DFT results

ωB97X-D3(BJ) run on gaseous NbF5(SMe2), name: (dimethyl sulfide)pentafluoroniobium finished: largest F–Nb–S bond angle = 178 °